{"compound": "LiGaGe", "space_group": "No. 186", "method": "DFT (r2SCAN)", "plasmonic quality −ε1/ε2 at 250 nm": 1.08, "reflectance at 250 nm [%]": 68, "transmittance of daylight through a film 10 nm thick [%]": 13}
{"compound": "Cu9Al16", "space_group": "No. 225", "method": "DFT (r2SCAN)", "net magnetic moment [μB per atom]": 0.00}
{"compound": "Li2Si4O9", "space_group": "R-3", "method": "r2SCAN+rVV10", "remark": "without LO-TO splitting", "highest zone-center phonon frequency [cm⁻¹]": 1249}
{"compound": "Li2RhH3", "space_group": "No. 71", "method": "anisotropic Eliashberg theory in r2SCAN", "superconducting temperature by anisotropic Eliashberg theory in r2SCAN [K]": 1.0}
{"compound": "SrCdBiH", "space_group": "No. 164", "method": "DFT (r2SCAN)", "formation energy [eV per atom]": -0.55}
{"compound": "Li5Nb5W3O24", "space_group": "No. 146", "method": "DFT (r2SCAN)", "electronic permittivity by r2SCAN": 5.06}
{"compound": "Ge2ICl7", "space_group": "R3m", "method": "hybrid DFT (HSE06)", "computed band gap [eV]": 4.16}
{"compound": "B8S15", "space_group": "Cm", "method": "DFT (r2SCAN)", "formation energy [eV per atom]": -0.45}